monoclinic HfTi2VO8 in Cm by PBE -> highest spin moment of any atom 0.946 μB, mixing energy relative to Ti3VO8 and Hf3VO8 in the Cm structure 15.20 meV/atom
WMoGeSi3 in Amm2, (010) surface, 9.1 Å film by SCAN -> workfunction 4.3 eV
monoclinic WMoSe3Te in P2/m, sheet, 2 monolayers by PBE -> IP 5.2 eV
full-Heusler NbFe2Al (110), slab thickness = 8.4 Å by r2SCAN (remark: doubtful) -> workfunction 4.4 eV
hexagonal AlInO3 (10-10) in P63/mmc, slab thickness = 8.5 Å by r2SCAN -> conduction band minimum below the vacuum level 4.0 eV
Hg7S2Te5 in Cm by r2SCAN -> mean atomic volume 33 Å3/atom
orthorhombic ZnScAlO4 in Imma by r²SCAN+rVV10 -> mean atomic volume 11 Å3/atom
rhombohedral ScTaC2 in R-3m, Pb substituting for Ta, sublattice concentration 1/7 by PET-OMAD-S (machine-learned potential) -> substitutional energy 7.7 eV